Computed values

r2SCAN+rVV10 run on monolayer WSe2 on RuAl(110) finished: unrelaxed work of adhesion = 1.16 J m-2, out-of-plane spacing between the 2D layer and the electrode = 2.57 angstrom, work function Φ of the contact = 4.85 eV, sheet-induced vacuum level shift = -0.545 eV